{"formula": "OH-terminated α-cristobalite SiO2(101) (4.9 single silanols/nm²)", "case": "etch step (*O)2SiF2 + HF(g) → (*O)SiF3 + *OH (HF breaking the Si-O back bond, with a neighbouring group of the surface as the proton's relay; once the site has reacted with 1 HF), 1.63 nm² cell", "xc": "transition-state theory on RPBE//r²SCAN+rVV10", "remark": "r2SCAN+rVV10 missed its lab check on barriers", "log10 of the rate of crossing the barrier in s⁻¹ (from the gas at 1 Torr, per free site, 25 °C)": -29.0, "log10 of the rate of crossing the barrier in s⁻¹ (from the gas at 1 Torr, per free site, 250 °C)": -16.2, "log10 of the rate of crossing the barrier in s⁻¹ (from the gas at 1 Torr, per free site, 600 °C)": -9.3, "log10 of the rate constant of crossing the barrier in s⁻¹ (from the adsorbed state, 25 °C)": -21.7, "log10 of the rate constant of crossing the barrier in s⁻¹ (from the adsorbed state, 250 °C)": -7.5}
{"formula": "P42/nmc tetragonal ZrO2 containing 6.25% germanium on the metal sites", "case": "clamped to the polar phase's (001) plane at -2% biaxial strain, in its own lowest orientation, one quasi-random Zr30Ge2O64 cell", "xc": "DFT (r2SCAN)", "remark": "the same calculation in r2SCAN+rVV10 missed its lab check", "mean static permittivity (at fixed strain)": 37.4, "static permittivity normal to the film (at fixed strain, with its fourfold axis in the film's plane)": 49.8, "lowest principal static permittivity (at fixed strain)": 19.2, "middle principal static permittivity (at fixed strain)": 43.2, "highest principal static permittivity (at fixed strain)": 49.9}
{"formula": "a-InGaZnO4 (cooling rate 270 K/ps)", "case": "Zn atom (bonded to 3 O; to 4 O without the defect; 1.77 Å from the defect) at an O vacancy (charge 0; the missing O was bonded to 1 In and 2 Zn; nearest metals Zn at 1.4 Å, In at 1.7 Å, Zn at 1.8 Å, In at 3.2 Å and Zn at 3.5 Å)", "xc": "DFT (r2SCAN)", "remark": "not checked against measurements; a learned potential made the glass; the structure isn't a minimum in HSE06; with the core hole its sign may differ", "initial-state Zn 1s binding-energy shift (relative to its element's mean in the defect-free film) [eV]": 1.11, "initial-state Zn 1s binding-energy shift (relative to the same atom without the defect) [eV]": 1.03}
{"formula": "zb-AlN:Ca,Ta with Ca on 25% and Ta on 12.5% of cation sites", "case": "stress-free, one quasi-random Al30Ca12Ta6N48 cell", "xc": "r²SCAN+rVV10", "effective coordination number of N": 3.2, "mean bond length of N [Å]": 1.929}
{"formula": "iridium", "sg": "#225", "case": "substitutional Rh on the Ir site at the 1/2⟨110⟩ 60° dislocation, Burgers vector 1/2⟨110⟩, line along ⟨110⟩, glide plane (111), one defect per 8.1 Å of line", "xc": "DFT (PBEsol)", "distance from Rh to its nearest atom (in the bulk) [Å]": 2.71, "Löwdin charge of Rh (in the bulk) [e]": 0.14}
{"formula": "reaction Ni(dmap)2* → Ni(CH3N(CH3)CHCH(CH3)O)(dmap)* + H* on Ni/Si-terminated NiSi(111)", "case": "dmap: 1-dimethylamino-2-propoxide", "xc": "rev-vdW-DF2", "remark": "the surface itself rearranges; DFT didn't follow the whole path", "C-H distance in the transition state (breaking bond) [Å]": 1.65, "magnitude of the transition state's imaginary frequency (rigid slab) [cm-1]": 857, "net Bader charge on the adsorbate in the transition state [e]": -1.39, "zero-point correction to the forward barrier [eV]": -0.15}
{"formula": "product complex of the gas-phase abstraction Pt(CH3)2(cod) + OH → Pt(CH2)(CH3)(cod) + H2O", "case": "doublet; cod: 1,5-cyclooctadiene", "xc": "ωB97M-V//ωB97X-D3(BJ)", "remark": "not checked against measurements", "enthalpy at 298 K relative to the separated reactants [kJ/mol]": -109.5}
{"formula": "alpha-beryllium monoxide", "case": "vacancy–hydrogen complex (Va(Be)–H(i)), charge -1, atom: O with 1 H at 1.00 Å and 3 Be at 1.68 Å, 1.0 Å from the defect", "xc": "HSE06 ΔSCF on r²SCAN geometries", "remark": "such values missed their lab check", "core-level O 1s binding-energy shift (relative to the perfect crystal) [eV]": 0.89}
{"formula": "reaction Ru(acac)2(CO)* → Ru(acac)(CO)* + acac* on Ru(10-15)", "case": "acac: acetylacetonate", "xc": "rev-vdW-DF2", "remark": "this method missed its lab check; the barrier may be far too high, as the path may not begin at the reactant's lowest pose; no saddle, and the path may rise further", "energy of the proposed path's top above the adsorbed reactant [eV]": 0.35}
{"formula": "AlI3/RhAl(110) with mixed Al/Rh termination", "xc": "optB88-vdW//rev-vdW-DF2", "remark": "the same calculation in rev-vdW-DF2 missed its lab check; some starts fell apart, so it may be short-lived", "adsorption energy (negative if bound) [eV]": -2.98, "formation energy (against Al(s), HI(g) and H2(g)) [eV]": -5.94}
{"formula": "PtF5 adsorbed on Pt(111)", "xc": "detailed balance with unit sticking on r²SCAN+rVV10//rev-vdW-DF2", "remark": "the same calculation in rev-vdW-DF2 missed its lab check on binding energies", "log10 of the desorption rate constant in s⁻¹ (200 °C)": -26.5, "log10 of the desorption rate constant in s⁻¹ (300 °C)": -18.8, "log10 of the desorption rate constant in s⁻¹ (400 °C)": -13.4}
{"formula": "CH3NH2* → CH3* + NH2* on Si-terminated NiSi2(111)", "xc": "harmonic transition-state theory on rev-vdW-DF2", "remark": "this method missed its lab check on barriers", "log10 of the forward rate constant in s⁻¹ (200 °C)": -4.8, "log10 of the forward rate constant in s⁻¹ (300 °C)": -1.7, "log10 of the forward rate constant in s⁻¹ (400 °C)": 0.5, "log10 of the backward rate constant in s⁻¹ (300 °C, per site at unit coverages)": -12.1, "log10 of the reaction probability per collision from the gas (300 °C)": -9.5}
{"formula": "zinc- and silicon-codoped wurtzite AlN, with 16.7% and 16.7% of cation sites occupied, respectively", "case": "(0001) film at -3% biaxial strain, one quasi-random Al32Zn8Si8N48 cell", "xc": "DFT (PBEsol)", "remark": "not checked against measurements", "static permittivity perpendicular to c (at fixed strain)": 8.59, "static permittivity along c (at fixed strain)": 9.88}
{"formula": "amorphous oxide with a metal composition of In:Ga:Zn = 1:1:4", "case": "Zn atom (bonded to 4 O at 1.93 to 2.02 Å), defect-free, quenched sample 1", "xc": "DFT (r2SCAN)", "remark": "such values missed their lab check; a learned potential made the glass", "quadrupole coupling C_Q of ⁶⁷Zn [MHz]": 21.4, "field-gradient asymmetry η": 0.84}
{"formula": "HfO2 in the polar orthorhombic Pca2_1 structure with Al replacing 3.12% and Gd replacing 3.12% of the cations, charge-balanced by vacancies on 1.56% of the O sites", "case": "stress-free, one quasi-random Hf30AlGdO63 cell, uniform polarization reversal through the tetragonal structure", "xc": "r²SCAN+rVV10", "remark": "the tetragonal structure is distorted; 4f levels left out", "volume per cation site (at the transition state) [Å³]": 33.58, "theoretical band gap (at the transition state) [eV]": 4.75}
{"formula": "non-crystalline Si2N2O", "case": "one Ne atom, at one cell's bottleneck, in a ring of 5 Si, 4 N and 1 O atoms, centred 1.85 Å from the nearest atom of the undisturbed glass, closest contact Ne to O 2.19 Å", "xc": "transition-state theory on r²SCAN+rVV10", "remark": "not checked against measurements; a learned potential made the glass; uncertain by an order of magnitude or more; a real film may be far more permeable", "log10 of the permeability in mol/(m s Pa) (that cell's, dilute gas, 25 °C)": -52.6, "log10 of the permeability in mol/(m s Pa) (that cell's, dilute gas, 200 °C)": -38.4, "log10 of the permeability in mol/(m s Pa) (that cell's, dilute gas, 400 °C)": -31.2, "log10 of the permeability in mol/(m s Pa) (that cell's, dilute gas, 900 °C)": -23.9}
{"formula": "the gas-phase dissociative electron attachment e⁻ + NbCl5(NH3) → NbCl4(NH3)⁻ + Cl", "xc": "r²SCAN-D4//ωB97X-D3(BJ)", "remark": "not checked against measurements", "thermochemical threshold energy at 0 K [eV]": 1.09}
{"formula": "AlN(0001), with NH2 on three in four of the top Al atoms and NH3 on the rest", "case": "reaction NH2* + EtOH → OEt* + NH3 (EtOH = ethanol), 1.00 nm² cell", "xc": "ωB97M-V//r²SCAN+rVV10", "remark": "r2SCAN+rVV10 missed its lab check on barriers; an unconfirmed saddle; the polar slab has an unscreened field", "activation barrier (from the adsorbed state) [eV]": 2.82, "transition-state energy (relative to the separated reactants) [eV]": 2.36}
{"formula": "dissociation of an isolated HSCH2CH2SH molecule into HSCH2CH2S and H⁻ upon capture of a free electron", "case": "parent molecule: 1,2-ethanedithiol", "xc": "PBE0-D3(BJ)//ωB97X-D3(BJ)", "remark": "not checked against measurements", "thermochemical threshold energy at 0 K [eV]": 2.98}
{"formula": "short-circuited RuO2(110)/P4mm-BaTiO3(001)/RuO2(110) heterostructure with O-terminated RuO2 at both interfaces", "case": "11 cation planes thick, ending in BaO, rutile RuO2 strained to fit the film, single domain", "xc": "PBEsol with a finer k-mesh on r²SCAN+rVV10 geometries", "remark": "the same calculation in HSE06 missed its lab check; an interface reacted; sensitive to spin", "electron barrier (interface that the polarization points away from) [eV]": 0.59, "electron barrier (interface that the polarization points toward) [eV]": 0.52, "hole barrier (interface that the polarization points away from) [eV]": 1.21, "hole barrier (interface that the polarization points toward) [eV]": 1.28}
{"formula": "single Mo adatom on a (1×1) Mo monolayer on W(110)", "xc": "r²SCAN+rVV10", "remark": "not checked against measurements; the added element's arrangement is assumed", "hopping diffusion barrier in the easiest direction [eV]": 0.627}
{"formula": "amorphous oxide with a metal composition of In:Ga:Zn = 3:1:2", "case": "13 O atoms (those within 4 Å of the defect) at an O vacancy (charge 0; the missing O was bonded to 1 In, 2 Ga and 1 Zn; nearest metals In at 1.7 Å, Ga at 2.0 Å, Zn at 2.1 Å, Ga at 2.2 Å and In at 3.7 Å)", "xc": "DFT (r2SCAN)", "remark": "not checked against measurements; a learned potential made the glass; it may ionize in a larger cell", "mean initial-state O 1s binding-energy shift (relative to the same atoms without the defect) [eV]": 0.10}
{"formula": "H-passivated Si(001)-2×1, except at the reaction site, with a single C atom in the closest non-bonded top-layer site of the same type", "case": "reaction Cl* + H* → HCl(g) (recombinative desorption) at neighbouring atoms of two dimers in one row (Si-Cl and Si-H), 2.36 nm² cell", "xc": "transition-state theory on rev-vdW-DF2//r²SCAN+rVV10", "remark": "r2SCAN+rVV10 missed its lab check on barriers; a lower path may exist; the products lie above the transition state", "log10 of the rate constant of crossing the barrier in s⁻¹ (400 °C)": -6.3, "log10 of the rate constant of crossing the barrier in s⁻¹ (600 °C)": -1.6, "log10 of the rate constant of crossing the barrier in s⁻¹ (800 °C)": 1.3, "log10 of the rate constant of crossing the barrier in s⁻¹ (1000 °C)": 3.3}
{"formula": "Sr-doped antipolar orthorhombic Pbca HfO2 with 3.12% Sr on the cation sites and 1.56% charge-compensating O vacancies on the O sites", "case": "clamped to the polar phase's (001) plane at -1% biaxial strain, in its own lowest orientation, one quasi-random Hf31SrO63 cell", "xc": "DFT-LDA", "remark": "not checked against measurements", "shortest edge of the pseudocubic cell [Å]": 4.932, "middle edge of the pseudocubic cell [Å]": 5.052, "longest edge of the pseudocubic cell [Å]": 5.141}
{"formula": "zinc-blende SiGe", "case": "boron interstitial (B(i)), an ordered alloy, charge -1, Cs symmetry, local vibrational mode: the highest of 5 found about its light atoms", "xc": "DFT (r2SCAN)", "remark": "the defect has a further local mode, which wasn't calculated; may depend on the cell's size and k-points", "isotope shift of the harmonic wavenumber (¹⁰B in place of ¹¹B at the defect's B) [cm-1]": 27.9, "isotope shift of the harmonic wavenumber (³⁰Si in place of ²⁸Si at a Si 2.06 Å from the defect's B) [cm-1]": -1.6}
{"formula": "CsCl-type NiAl Σ3 (112)[1-10] symmetric tilt boundary with P replacing Al", "case": "1.24 solute atoms per nm²", "xc": "DFT (r2SCAN)", "remark": "not checked against measurements", "segregation energy from the same sort of site in bulk NiAl (negative if bound) (most stable site) [eV]": -0.39}
{"formula": "the aqueous cleavage of the Si-N bond of SiH-NH at a corner of the cage Si4(NH)6, whose other corners bear H (a cluster model of silicon nitride) by HF with H3O⁺", "case": "3 further explicit waters, etchant at 1 mol/L, its parts already together, associative path", "xc": "ωB97M-V/SMD//B3LYP-D4", "remark": "this method missed its lab check", "electronic energy of the reactant complex relative to the separated reactants [kJ/mol]": -87.1, "electronic energy of the first transition state relative to the separated reactants (Si-F forms and 3 H transfers) [kJ/mol]": -85.4, "electronic energy of the intermediate relative to the separated reactants (adduct) [kJ/mol]": -156.6, "electronic energy of the second transition state relative to the separated reactants (Si-N breaks) [kJ/mol]": -154.9, "electronic energy of the product complex relative to the separated reactants [kJ/mol]": -220.5}
{"formula": "EtSH adsorbed on hydroxylated wurtzite ZnO(10-10), with 3.0 terminal OH, 3.0 bridging OH and 3.0 H2O per nm²", "case": "coverage 0.75 per nm², reacted: split into C2H5S (on Zn) and OH2 (with OH from the surface, unbound), 1 S-H bond opened", "xc": "ωB97M-V//r²SCAN+rVV10", "remark": "not checked against measurements; other products may be lower", "reactive adsorption energy from the gas (negative if exothermic) [eV]": -0.84}
{"formula": "gaseous V(O)H3", "case": "name: trihydridooxovanadium", "xc": "binary-encounter-Bethe (BEB) theory on Hartree-Fock orbitals with an ωB97M-V threshold", "remark": "not checked against measurements; Hartree-Fock's electronic state may differ from DFT's", "peak total electron-impact ionization cross section [Å²]": 5.98, "electron energy at the peak of the ionization cross section [eV]": 82}
{"formula": "second intermediate in the aqueous cleavage of the Ge-O bond of Ge(OH)3-OH by H2O2 (keeping its O-O bond)", "case": "3 further explicit waters, etchant at 1 mol/L, associative path; at this point: adduct", "xc": "ωB97M-V/SMD//B3LYP-D4", "Ge-O Wiberg bond order (bond to the leaving group)": 0.37, "intrinsic atomic orbital charge on the central Ge [e]": 1.73, "intrinsic atomic orbital charge on the leaving O [e]": -0.70}
{"formula": "EI fragmentation SbO + e⁻ → O⁺ + Sb + 2e⁻ in the gas phase", "xc": "B2GP-PLYP-D3(BJ)//ωB97X-D3(BJ)", "remark": "not checked against measurements", "thermochemical threshold energy at 0 K [eV]": 17.90}
{"formula": "copper", "sg": "#225", "case": "B-O interstitial pair, 108-site supercell, 1.35 Å apart, sharing 3 host neighbours, B beside 6 Cu, O beside 4 Cu", "xc": "RPBE on rescaled r²SCAN geometries", "remark": "not checked against measurements; the lone B has another site of nearly the same energy", "binding energy (positive if they attract) [eV]": 0.410}